Calculated properties

pristine Cu(100), ordered monolayer of the alkyne C20H38 (R-C≡CH → RCC* + ½ H2, R = octadecyl), 2-molecule cell, 5.26 molecules/nm² by optB88-vdW on rev-vdW-DF2 geometries (remark: not checked against measurements; noisy by about 0.05 eV) → bare-substrate work function 4.83 eV